Computed values

When SrPtAuSn2 (P4/nmm, #129) is calculated with PBEsol, the E_form is -0.7 eV per atom.

When ZnInGeAs3 (Cm, #8) is calculated with MACE-MPA-0 (machine-learned potential), the E_form is -0.2 eV per atom.

We ran HSE06 on Se_S (3-fold site) in a sheet of Sc2S3 (on 1 of 21 sublattice sites) and found that its valence band maximum below the vacuum level is 7.7 eV.

We ran r2SCAN on Pd_Au (site 1 of 3) in Ni3Au5 (Cmmm, #65) (on 1 of 20 sublattice sites) and found that its length of lattice vector a is 7.340 Å, its b-axis length is 8.152 Å, its unit cell dimension c is 3.988 Å, its average bond length at the dopant site (12 nearest neighbors) is 2.778 Å and its relative variation of the volume per atom is -0.550 %.

When Ta4Nb3VW4Mo4 (Amm2) is calculated with PET-MAD-S 1.6 (machine-learned potential), the bulk modulus is 172 GPa.

We ran r2SCAN+SOC on neutral Va_As in BaNbAs (P4/nmm, #129) (48-atom supercell, elemental reference states) and found that its formation enthalpy is 4.7 eV.

We ran r2SCAN on the (110) surface of TaPt3Ni (C2/c) (8.5 Å film) and found that its computed electronic band gap is 0.0 eV.

When CuZnBi (Cmcm) is calculated with rVV10, the computed electronic band gap is 0.0 eV.